| Compound | Space group | Theory | Remark | Largest on-site spin moment [Bohr magnetons] | experiment |
|---|---|---|---|---|---|
| Tl2TiFCl4 | P4/mmm, No. 123 | r²SCAN | - | 0.740 | - |
| iron(II) diphosphate | C2/m, No. 12 | r²SCAN | - | 3.691 | - |
| ytterbium orthochromite | Pnma, No. 62 | r²SCAN | 4f levels left out; 4f moments left out | 2.816 | ordered moment 2.8 μB (for Cr, 4.2 K) |
| monoclinic Ba2CuSi2O7 | - | PBEsol+U | - | 0.685 | - |